r²SCAN+rVV10 run on vacancy-compensated Y-doped Pca2₁ HfO2, Y on 6.25% of cation sites and vacancies on 1.56% of O sites, coherently strained (111) film, +1% biaxial, disorder represented by one Hf30Y2O63 quasirandom cell, single ferroelectric domain, 1-axis long, 3-axis parallel to the fluorite-referenced polarization (remark: not checked against measurements) finished: piezoelectric coefficient e33 = -1.24 C m⁻², piezoelectric coefficient e31 = -1.68 C m⁻², piezoelectric coefficient e32 = -1.44 C m⁻², piezoelectric coefficient e15 = -0.26 C m⁻², piezoelectric coefficient e24 = 0.60 C m⁻²
DFT (PBEsol) run on vacancy-compensated La-doped Pca2₁ HfO2, La on 6.25% of cation sites and vacancies on 1.56% of O sites, coherently strained (001) film, -3% biaxial, disorder represented by one Hf30La2O63 quasirandom cell, single ferroelectric domain, 1-axis long, 3-axis parallel to the fluorite-referenced polarization (remark: not checked against measurements; functionals disagree widely) finished: piezoelectric coefficient e33 = -0.25 C m⁻²
DFT-LDA run on wurtzite AlN with Sc on 4.17% of the cation sites, stress-free, one quasi-random Al46Sc2N48 cell, single domain finished: piezoelectric coefficient e33 = 1.75 C m⁻², piezoelectric coefficient e31 = -0.68 C m⁻², piezoelectric coefficient e15 = -0.36 C m⁻², effective piezoelectric stress coefficient e31,f of a clamped film = -1.28 C m⁻²
DFT-LDA run on charge-compensated Al/Gd co-doped polar orthorhombic ZrO2 (Pca2_1) with Al on 6.25% and Gd on 6.25% of cation sites and vacancies on 3.12% of O sites, no applied stress, random alloy modelled by one Zr28Al2Gd2O62 SQS, single-domain, axis convention: 1 the longest axis, 3 parallel to P on the fluorite-referenced branch (remark: not checked against measurements; a more distorted form of the stress-free polar phase is lower) finished: piezoelectric coefficient e33 = -2.28 C m⁻², piezoelectric coefficient e31 = -1.20 C m⁻², piezoelectric coefficient e32 = -1.58 C m⁻², piezoelectric coefficient e15 = -0.11 C m⁻², piezoelectric coefficient e24 = 0.87 C m⁻²
r²SCAN+rVV10 run on wurtzite-phase GaN in which arsenic occupies 8.33% of the anion positions, Ga48N44As4 supercell, cell relaxed to zero stress, no domain walls (remark: not checked against measurements) finished: piezoelectric coefficient e33 = 0.76 C m⁻², piezoelectric coefficient e31 = -0.34 C m⁻², piezoelectric coefficient e15 = -0.25 C m⁻², effective piezoelectric stress coefficient e31,f of a clamped film = -0.53 C m⁻²
r2SCAN meta-GGA run on Gd-doped wurtzite AlN with Gd on 16.7% of cation sites, (0001) film, +3% biaxial strain, one Al40Gd8N48 SQS, single-domain (remark: not checked against measurements) finished: piezoelectric coefficient e33 = 2.09 C m⁻², piezoelectric coefficient e31 = -0.49 C m⁻², piezoelectric coefficient e15 = -0.17 C m⁻², effective piezoelectric stress coefficient e31,f of a clamped film = -1.36 C m⁻²
DFT-LDA run on Mg-doped wurtzite ZnO with Mg on 25% of cation sites, zero stress, one Zn36Mg12O48 special quasirandom structure (SQS), single-domain (remark: not checked against measurements) finished: piezoelectric coefficient e33 = 1.40 C m⁻², piezoelectric coefficient e31 = -0.68 C m⁻², piezoelectric coefficient e15 = -0.51 C m⁻², effective piezoelectric stress coefficient e31,f of a clamped film = -1.44 C m⁻²
r2SCAN meta-GGA run on vacancy-compensated Mg-doped Pca2₁ ZrO2, Mg on 6.25% of cation sites and vacancies on 3.12% of O sites, coherently strained (001) film, 0% biaxial, disorder represented by one Zr30Mg2O62 quasirandom cell, single ferroelectric domain, 1-axis long, 3-axis parallel to the fluorite-referenced polarization (remark: not checked against measurements) finished: piezoelectric coefficient e33 = -0.22 C m⁻², piezoelectric coefficient e31 = 0.48 C m⁻², piezoelectric coefficient e32 = -1.50 C m⁻², piezoelectric coefficient e15 = 0.06 C m⁻², piezoelectric coefficient e24 = 1.00 C m⁻²
r²SCAN+rVV10 run on polar orthorhombic (Pca21) ZrO2 with Ta on 6.25% of the cation sites and N on 3.12% of the anion sites, no applied stress, random alloy modelled by one Zr30Ta2O62N2 SQS, single-domain, axis convention: 1 the longest axis, 3 parallel to P on the fluorite-referenced branch (remark: not checked against measurements) finished: piezoelectric coefficient e33 = -1.63 C m⁻², piezoelectric coefficient e31 = -1.95 C m⁻², piezoelectric coefficient e32 = -2.01 C m⁻², piezoelectric coefficient e15 = -0.33 C m⁻², piezoelectric coefficient e24 = 0.78 C m⁻²
DFT (PBEsol) run on B-doped wurtzite Al0.75Sc0.25N with B on 8.33% of cation sites, (0001) film, +2% biaxial strain, one Al32Sc12B4N48 SQS, single-domain (remark: not checked against measurements) finished: piezoelectric coefficient e33 = 3.07 C m⁻², piezoelectric coefficient e31 = -0.55 C m⁻², piezoelectric coefficient e15 = -0.13 C m⁻², effective piezoelectric stress coefficient e31,f of a clamped film = -2.61 C m⁻²
r²SCAN+rVV10 run on Ca-Hf co-doped wurtzite GaN with 8.33% Ca and 8.33% Hf on the cation sites, (0001) film, +2% biaxial strain, one Ga40Ca4Hf4N48 SQS, single-domain (remark: not checked against measurements) finished: piezoelectric coefficient e33 = 1.51 C m⁻², piezoelectric coefficient e31 = -0.31 C m⁻², piezoelectric coefficient e15 = -0.20 C m⁻², effective piezoelectric stress coefficient e31,f of a clamped film = -0.88 C m⁻²
DFT (PBEsol) run on charge-compensated Y/Ce co-doped polar orthorhombic Hf0.5Zr0.5O2 (Pca2_1) with Y on 12.5% and Ce on 6.25% of cation sites and vacancies on 3.12% of O sites, no applied stress, random alloy modelled by one Hf13Zr13Y4Ce2O62 SQS, single-domain, axis convention: 1 the longest axis, 3 parallel to P on the fluorite-referenced branch (remark: not checked against measurements; the polar phase is strongly distorted; a more distorted form of the stress-free polar phase is lower; functionals disagree widely) finished: piezoelectric coefficient e33 = -0.37 C m⁻²
r2SCAN meta-GGA run on Zn-Hf co-doped wurtzite AlN with 25% Zn and 25% Hf on the cation sites, zero stress, one Al24Zn12Hf12N48 special quasirandom structure (SQS), single-domain (remark: not checked against measurements) finished: piezoelectric coefficient e33 = 2.80 C m⁻², piezoelectric coefficient e31 = -0.55 C m⁻², piezoelectric coefficient e15 = -0.26 C m⁻², effective piezoelectric stress coefficient e31,f of a clamped film = -2.29 C m⁻²
HSE06 hybrid DFT run on wurtzite AlN alloyed with Ti at 8.33% of the metal sites and C at 8.33% of the non-metal sites, zero stress, one Al44Ti4C4N44 special quasirandom structure (SQS), single-domain (remark: not checked against measurements) finished: piezoelectric coefficient e33 = 1.79 C m⁻², piezoelectric coefficient e31 = -0.60 C m⁻², piezoelectric coefficient e15 = -0.25 C m⁻², effective piezoelectric stress coefficient e31,f of a clamped film = -1.25 C m⁻²
DFT (PBEsol) run on vacancy-compensated Ba-doped Pca2₁ Hf0.5Zr0.5O2, Ba on 3.12% of cation sites and vacancies on 1.56% of O sites, coherently strained (001) film, -2% biaxial, disorder represented by one Zr16Hf15BaO63 quasirandom cell, single ferroelectric domain, 1-axis long, 3-axis parallel to the fluorite-referenced polarization (remark: not checked against measurements; functionals disagree widely) finished: piezoelectric coefficient e33 = -0.91 C m⁻²
DFT (PBEsol) run on Li-Hf co-doped wurtzite GaN with 4.17% Li and 8.33% Hf on the cation sites, zero stress, one Ga42Hf4Li2N48 special quasirandom structure (SQS), single-domain (remark: not checked against measurements) finished: piezoelectric coefficient e33 = 0.98 C m⁻², piezoelectric coefficient e31 = -0.44 C m⁻², piezoelectric coefficient e15 = -0.28 C m⁻², effective piezoelectric stress coefficient e31,f of a clamped film = -0.75 C m⁻²
r2SCAN meta-GGA run on Dy-doped wurtzite AlN with Dy on 25% of cation sites, zero stress, one Al36Dy12N48 special quasirandom structure (SQS), single-domain (remark: not checked against measurements) finished: piezoelectric coefficient e33 = 1.77 C m⁻², piezoelectric coefficient e31 = -0.70 C m⁻², piezoelectric coefficient e15 = -0.38 C m⁻², effective piezoelectric stress coefficient e31,f of a clamped film = -1.47 C m⁻²
DFT-LDA run on wurtzite-phase Al0.67Sc0.33N in which arsenic occupies 2.08% of the anion positions, zero stress, one Al32Sc16N47As special quasirandom structure (SQS), single-domain (remark: not checked against measurements) finished: piezoelectric coefficient e33 = 2.68 C m⁻², piezoelectric coefficient e31 = -0.76 C m⁻², piezoelectric coefficient e15 = -0.27 C m⁻², effective piezoelectric stress coefficient e31,f of a clamped film = -2.57 C m⁻²
r²SCAN+rVV10 run on In-doped wurtzite AlN with In on 16.7% of cation sites, (0001) film, -2% biaxial strain, one Al40In8N48 SQS, single-domain (remark: not checked against measurements) finished: piezoelectric coefficient e33 = 1.05 C m⁻², piezoelectric coefficient e31 = -0.72 C m⁻², piezoelectric coefficient e15 = -0.49 C m⁻², effective piezoelectric stress coefficient e31,f of a clamped film = -1.00 C m⁻²
HSE06 hybrid DFT run on charge-compensated Al/Ge co-doped polar orthorhombic ZrO2 (Pca2_1) with Al on 12.5% and Ge on 6.25% of cation sites and vacancies on 3.12% of O sites, no applied stress, random alloy modelled by one Zr26Al4Ge2O62 SQS, single-domain, axis convention: 1 the longest axis, 3 parallel to P on the fluorite-referenced branch (remark: not checked against measurements; the polar phase is strongly distorted) finished: piezoelectric coefficient e33 = -1.55 C m⁻², piezoelectric coefficient e31 = -1.87 C m⁻², piezoelectric coefficient e32 = -1.16 C m⁻², piezoelectric coefficient e15 = 0.03 C m⁻², piezoelectric coefficient e24 = 0.47 C m⁻²
HSE06 hybrid DFT run on wurtzite AlN with In on 12.5% of the cation sites and Y on 12.5% of the cation sites, stress-free, one quasi-random Al36In6Y6N48 cell, single domain (remark: not checked against measurements) finished: piezoelectric coefficient e33 = 1.70 C m⁻², piezoelectric coefficient e31 = -0.69 C m⁻², piezoelectric coefficient e15 = -0.39 C m⁻², effective piezoelectric stress coefficient e31,f of a clamped film = -1.37 C m⁻²
DFT (PBEsol) run on Pca2₁ HfO2 with 25% Zr on the cation sites, no applied stress, random alloy modelled by one Hf24Zr8O64 SQS, single-domain, axis convention: 1 the longest axis, 3 parallel to P on the fluorite-referenced branch (remark: not checked against measurements) finished: piezoelectric coefficient e33 = -1.39 C m⁻², piezoelectric coefficient e31 = -1.53 C m⁻², piezoelectric coefficient e32 = -1.49 C m⁻², piezoelectric coefficient e15 = -0.23 C m⁻², piezoelectric coefficient e24 = 0.71 C m⁻²
HSE06 hybrid DFT run on polar orthorhombic (Pca21) ZrO2 with Y on 9.38% of the cation sites and V on 9.38% of the cation sites, no applied stress, random alloy modelled by one Zr26Y3V3O64 SQS, single-domain, axis convention: 1 the longest axis, 3 parallel to P on the fluorite-referenced branch (remark: not checked against measurements; the polar phase is strongly distorted; functionals disagree widely) finished: piezoelectric coefficient e33 = -1.18 C m⁻²
r²SCAN+rVV10 run on Ga-doped wurtzite Al0.67Sc0.33N with Ga on 16.7% of cation sites, (0001) film, +3% biaxial strain, one Al24Sc16Ga8N48 SQS, single-domain (remark: not checked against measurements) finished: piezoelectric coefficient e33 = 3.41 C m⁻², piezoelectric coefficient e31 = -0.62 C m⁻², piezoelectric coefficient e15 = -0.08 C m⁻², effective piezoelectric stress coefficient e31,f of a clamped film = -3.31 C m⁻²